First-principles data

RbSbB₂O₆ [Cc] / r2SCAN meta-GGA (remark: signs depend on the cell's orientation) / piezoelectric constant d11: 1.6 pC/N / piezoelectric constant d12: -1.2 pC/N / piezoelectric constant d13: -1.0 pC/N / piezoelectric constant d15: -0.7 pC/N / piezoelectric constant d24: -1.0 pC/N / piezoelectric constant d26: -3.0 pC/N
LaMgPd₂P₂ [P3̄m1] / r2SCAN meta-GGA / plasma frequency along the a axis: 4.4 eV / c-axis plasma frequency: 2.2 eV
Mg₂Ni₃O₈ [C2/m], at 300 K / r2SCAN+U / upper cut-off frequency enclosing 50% of the integrated spectral thermal conductivity κ(ω): 99 cm-1 / upper cut-off frequency enclosing 90% of the integrated spectral thermal conductivity κ(ω): 233 cm-1
Ga₂TeSeS [Cc] / r2SCAN+rVV10 (remark: without LO-TO splitting) / highest phonon wavenumber at q = 0 (without LO–TO splitting): 328 cm-1
melilite-type Sr₂MgGe₂O₇ / r2SCAN meta-GGA / centre wavenumber of the strongest Raman band: 770 cm-1 / percentage of the total Raman spectral area in the strongest line: 35 / scattering efficiency of the strongest Raman line: 73 ×10⁻⁹ per cm per sr / Raman efficiency (total): 210 ×10⁻⁹ per cm per sr / mean ε∞: 2.91
Ca2Zr7O16 [R-3] / r2SCAN meta-GGA / percent expansion of the a axis for 1% volume expansion: 0.33 / percent change in lattice parameter c per 1% change in volume: 0.33
ZnInCrS₄ [Imma], at 300 K / r2SCAN meta-GGA / phonon frequency at 50% of cumulative κ_lat (grain size 100 nm): 60 cm-1 / phonon frequency at 90% of cumulative κ_lat (grain size 100 nm): 197 cm-1
BaLa₂PtO₅ [P4/mbm], p-type transport / HSE06+SOC / thermopower S with 1e+18 carriers/cm³ at 600 K: 768 uV/K / thermopower S with 1e+19 carriers/cm³ at 600 K: 570 uV/K / thermopower S with 1e+20 carriers/cm³ at 600 K: 373 uV/K / thermopower S with 1e+21 carriers/cm³ at 600 K: 182 uV/K